First-principles data

- rhombohedral As1 La1 O1 Zn1 (R-3m), (10-14) face, terminated by ZnO over LaAs, from the bulk band edges: HSE06 VBM depth below vacuum 4.05 eV
- orthorhombic Bi2 Fe1 O8 Sb1 (Cmmm), (010) face, terminated by 2 O over Bi2FeSbO4: r2SCAN outward relaxation of surface O atoms relative to the slab center -0.27 Å
- La3CuSnSe7 (P63), (10-10) surface, ending in Se over Se and La: r2SCAN+rVV10 surface energy 0.68 J/m^2
- α-quartz silicon(IV) oxide, Ga_Si–Li_i: HSE06 (remark: Ga_Si–Li_i(-2) can rearrange into a lower defect; the host may rearrange around Ga_Si–Li_i(-2); some electrons of Ga_Si–Li_i(-2) may be the host's own; Ga_Si–Li_i can rearrange into a lower defect; shallow levels aren't counted) minimum stable charge -2 e